First-principles data

When the reaction SiH3Me → SiH2Me* + H* (opening one of the surface's Si-Si bonds; SiH3Me = methylsilane) on Si(100)-(2×1) with Cl-Si-Si-Cl surface dimers (one Cl per dimer atom) (1.18 nm² cell) is calculated with r²SCAN+rVV10, the length of the new Si-Si bond in the product is 2.34 Å and the length of the new H-Si bond in the product is 1.50 Å.